Q: What does DFT (PBE) give for Nb2O5 [Pbam] (remark: doubtful)?
A: The directionally averaged hole effective mass (harmonic mean) is 5.046 m_0.

Task: estimate the MACE-MPA-0+D3(BJ) (machine-learned potential) result for Ga5InSe4S2 [Cm] (+1.2% isotropic strain within the (100) plane).
Answer: cell volume per atom 25 Å³ per atom

Q: What does DFT (PBE) give for AlInN2 [P3m1] (remark: doubtful)?
A: The average ε_∞ is 6.378 and the directionally averaged long-wavelength refractive index is 2.525.

Task: estimate the DFT (PBE) result for ScGaAlN3 [Imm2] (+2% biaxial strain in the (001) plane) (remark: without LO-TO splitting).
Answer: maximum zone-center phonon frequency (no LO-TO splitting) 600 cm-1

Q: What does PET-MAD-S 1.6 (machine-learned potential) give for Cu3Ru3Sc2C2 [P-4m2]?
A: The formation energy from the elements is -0.1 eV per atom.

Task: estimate the Stillinger-Weber (force field) result for Hg2CdSeTe2 [P3m1] (shear strain of +1.8% between the [1-100] and [11-20] directions).
Answer: lowest ω_opt(Γ) (< 0 if imaginary) 34.19 cm-1

Task: estimate the DFT (PBEsol) result for NiSi2 [Fm-3m] (shear strain of +1.8% between the [001] and [110] directions).
Answer: near-Fermi-level density of states (DOS, window half-width ≈ 0.2 eV) 0.299 states/eV per atom, average Fermi velocity 6.532 10⁵ m/s, ΔE vs. the undeformed cell 0.951 meV/atom and σ_shear 1.348 GPa

Task: estimate the PET-OMAD-S (machine-learned potential) result for SrCl2 [Pnnm] (on the lattice of CaCl2) (remark: without LO-TO splitting).
Answer: maximum zone-center phonon frequency (no LO-TO splitting) 252 cm-1

Task: estimate the DFT (PBEsol) result for CdCoPb2O4 [P4/mmm].
Answer: formation energy from the elements -0.8 eV per atom

Task: estimate the DFT (PBE) result for Ti3SrBa2O9 [P4mm] (+1.5% isotropic strain within the (100) plane).
Answer: calculated minimum vertical band gap 2.391 eV

Task: estimate the DFT (PBEsol) result for Ge7Si [P3m1].
Answer: unit-cell edge length a 3.987 Å, unit cell dimension c 13.10 Å, volumetric mass density 4.941 g cm⁻³ and average nearest-neighbor distance ⟨d_NN⟩ 2.441 Å

Q: What does rSCAN give for Pb4S3Te [Cc] (P1 ordered phase, 42% dissimilar pairs) (remark: doubtful: it includes the strain energy of another functional's geometry)?
A: The energy relative to the C2/m ordering is -0.555 meV/atom.